DFT results

- face-centered cubic Sm: r2SCAN meta-GGA unscreened plasma energy of the conduction electrons 4.91 eV, energy of the lowest-lying plasmon 6.80 eV, −ε′/ε″ (633 nm) 0.45, total solar absorptance of an opaque surface 36 %, daylight transmission at 10 nm thickness 26 %, avg. Im ε_inter for λ from 800 to 2500 nm 35
- Ni5MnSb in P4/mmm, no. 123: r2SCAN meta-GGA unscreened plasma energy of the conduction electrons 3.98 eV, lowest principal unscreened plasma frequency 3.90 eV, energy of the lowest-lying plasmon 13.18 eV, −ε′/ε″ (633 nm) 0.47, total solar absorptance of an opaque surface 34 %, daylight transmission at 10 nm thickness 20 %
- NdNiIn in P-62m: r2SCAN meta-GGA unscreened plasma energy of the conduction electrons 3.36 eV, lowest principal unscreened plasma frequency 2.82 eV, energy of the lowest-lying plasmon 12.82 eV, total solar absorptance of an opaque surface 43 %, daylight transmission at 10 nm thickness 21 %, width of the energy range where the principal components of Re ε differ in sign 0.00 eV
- ZrHfSbAs in P6_3mc, no. 186: r2SCAN meta-GGA unscreened plasma energy of the conduction electrons 2.52 eV, lowest principal unscreened plasma frequency 2.17 eV, energy of the lowest-lying plasmon 18.19 eV, total solar absorptance of an opaque surface 48 %, daylight transmission at 10 nm thickness 27 %, width of the energy range where the principal components of Re ε differ in sign 0.00 eV
- Zn2AuCu in I4/mmm, no. 139: r2SCAN meta-GGA unscreened plasma energy of the conduction electrons 9.27 eV, lowest principal unscreened plasma frequency 8.99 eV, energy of the lowest-lying plasmon 11.48 eV, −ε′/ε″ (633 nm) 1.7, total solar absorptance of an opaque surface 19 %, daylight transmission at 10 nm thickness 37 %
- Ag4SF2 in P2/m, no. 10: r2SCAN meta-GGA unscreened plasma energy of the conduction electrons 2.19 eV, lowest principal unscreened plasma frequency 0.60 eV, total solar absorptance of an opaque surface 71 %, daylight transmission at 10 nm thickness 68 %, width of the energy range where the principal components of Re ε differ in sign 0.25 eV, avg. Im ε_inter for λ from 800 to 2500 nm 6.0
- WTi2 in P-3m1, no. 164: r2SCAN meta-GGA unscreened plasma energy of the conduction electrons 4.52 eV, lowest principal unscreened plasma frequency 4.04 eV, energy of the lowest-lying plasmon 9.84 eV, −ε′/ε″ (633 nm) 0.23, total solar absorptance of an opaque surface 38 %, daylight transmission at 10 nm thickness 29 %
- Ba5AcS6 in C2/m: r2SCAN+rVV10 unscreened plasma energy of the conduction electrons 2.53 eV, lowest principal unscreened plasma frequency 2.44 eV, energy of the lowest-lying plasmon 1.21 eV, width of the transparency window above the plasmon 2.12 eV, total solar absorptance of an opaque surface 75 %, daylight transmission at 10 nm thickness 97 %
- Zn3Pd4Ti in Pmma, no. 51: r2SCAN meta-GGA unscreened plasma energy of the conduction electrons 3.45 eV, lowest principal unscreened plasma frequency 2.70 eV, energy of the lowest-lying plasmon 11.81 eV, total solar absorptance of an opaque surface 40 %, daylight transmission at 10 nm thickness 19 %, width of the energy range where the principal components of Re ε differ in sign 0.00 eV
- Ag4Pt7 in C2/m, no. 12: r2SCAN meta-GGA unscreened plasma energy of the conduction electrons 4.74 eV, lowest principal unscreened plasma frequency 3.47 eV, energy of the lowest-lying plasmon 23.72 eV, −ε′/ε″ (633 nm) 0.94, total solar absorptance of an opaque surface 26 %, daylight transmission at 10 nm thickness 24 %
- InAg3Y4 in R-3m, no. 166: r2SCAN meta-GGA unscreened plasma energy of the conduction electrons 3.77 eV, energy of the lowest-lying plasmon 11.76 eV, −ε′/ε″ (633 nm) 0.10, total solar absorptance of an opaque surface 46 %, daylight transmission at 10 nm thickness 40 %, width of the energy range where the principal components of Re ε differ in sign 0.00 eV
- Nb3Ti in P4/mmm, no. 123: r2SCAN meta-GGA unscreened plasma energy of the conduction electrons 6.19 eV, lowest principal unscreened plasma frequency 5.82 eV, energy of the lowest-lying plasmon 10.54 eV, −ε′/ε″ (633 nm) 0.31, total solar absorptance of an opaque surface 32 %, daylight transmission at 10 nm thickness 26 %
- ZnAu5Sb in P4/mmm, no. 123: r2SCAN meta-GGA unscreened plasma energy of the conduction electrons 7.00 eV, lowest principal unscreened plasma frequency 6.80 eV, −ε′/ε″ (633 nm) 1.3, total solar absorptance of an opaque surface 21 %, daylight transmission at 10 nm thickness 29 %, width of the energy range where the principal components of Re ε differ in sign 0.00 eV
- In2Zr6ON in I4/mmm, no. 139: r2SCAN meta-GGA unscreened plasma energy of the conduction electrons 2.64 eV, energy of the lowest-lying plasmon 15.59 eV, total solar absorptance of an opaque surface 44 %, daylight transmission at 10 nm thickness 19 %, width of the energy range where the principal components of Re ε differ in sign 0.00 eV, avg. Im ε_inter for λ from 800 to 2500 nm 34
- La2Rh2Al in Cmce: r2SCAN meta-GGA unscreened plasma energy of the conduction electrons 3.18 eV, lowest principal unscreened plasma frequency 3.01 eV, energy of the lowest-lying plasmon 11.94 eV, total solar absorptance of an opaque surface 44 %, daylight transmission at 10 nm thickness 24 %, width of the energy range where the principal components of Re ε differ in sign 0.00 eV
- Au5Pt2Pd5 in C2/m, no. 12: r2SCAN meta-GGA unscreened plasma energy of the conduction electrons 5.35 eV, lowest principal unscreened plasma frequency 4.88 eV, −ε′/ε″ (633 nm) 0.62, total solar absorptance of an opaque surface 31 %, daylight transmission at 10 nm thickness 27 %, width of the energy range where the principal components of Re ε differ in sign 0.00 eV
- Ag2Rb3F6 in I4/mmm, no. 139: r2SCAN meta-GGA unscreened plasma energy of the conduction electrons 2.06 eV, lowest principal unscreened plasma frequency 0.01 eV, energy of the lowest-lying plasmon 1.65 eV, threshold photon energy ħω_ib for interband absorption 0.64 eV, width of the transparency window above the plasmon 2.62 eV, total solar absorptance of an opaque surface 76 %
- AuPtBa2 in Amm2, no. 38: r2SCAN meta-GGA unscreened plasma energy of the conduction electrons 3.84 eV, lowest principal unscreened plasma frequency 3.35 eV, energy of the lowest-lying plasmon 8.25 eV, total solar absorptance of an opaque surface 57 %, daylight transmission at 10 nm thickness 35 %, width of the energy range where the principal components of Re ε differ in sign 0.00 eV
- Ta2Zn3Al in P63/mmc: r2SCAN meta-GGA unscreened plasma energy of the conduction electrons 3.47 eV, lowest principal unscreened plasma frequency 2.90 eV, energy of the lowest-lying plasmon 17.72 eV, total solar absorptance of an opaque surface 46 %, daylight transmission at 10 nm thickness 22 %, width of the energy range where the principal components of Re ε differ in sign 0.00 eV
- Ti3Si in I4/mmm, no. 139: r2SCAN meta-GGA unscreened plasma energy of the conduction electrons 3.63 eV, lowest principal unscreened plasma frequency 3.07 eV, energy of the lowest-lying plasmon 17.51 eV, total solar absorptance of an opaque surface 41 %, daylight transmission at 10 nm thickness 21 %, width of the energy range where the principal components of Re ε differ in sign 0.00 eV
- Ca3Au2In4 in C2/m: r2SCAN meta-GGA unscreened plasma energy of the conduction electrons 3.77 eV, lowest principal unscreened plasma frequency 2.95 eV, energy of the lowest-lying plasmon 11.16 eV, −ε′/ε″ (633 nm) 0.29, total solar absorptance of an opaque surface 40 %, daylight transmission at 10 nm thickness 24 %
- Sr2CaCu9 in R-3m: r2SCAN meta-GGA unscreened plasma energy of the conduction electrons 4.10 eV, lowest principal unscreened plasma frequency 3.86 eV, energy of the lowest-lying plasmon 8.32 eV, −ε′/ε″ (633 nm) 1.0, total solar absorptance of an opaque surface 30 %, daylight transmission at 10 nm thickness 39 %
- InNi2Y2 in P4/mbm, no. 127: r2SCAN meta-GGA unscreened plasma energy of the conduction electrons 3.79 eV, lowest principal unscreened plasma frequency 3.42 eV, energy of the lowest-lying plasmon 13.40 eV, −ε′/ε″ (633 nm) 0.25, total solar absorptance of an opaque surface 38 %, daylight transmission at 10 nm thickness 27 %
- RhNi2Te4 in P-1, no. 2: r2SCAN meta-GGA unscreened plasma energy of the conduction electrons 3.05 eV, lowest principal unscreened plasma frequency 2.59 eV, energy of the lowest-lying plasmon 18.22 eV, −ε′/ε″ (633 nm) 0.01, total solar absorptance of an opaque surface 46 %, daylight transmission at 10 nm thickness 27 %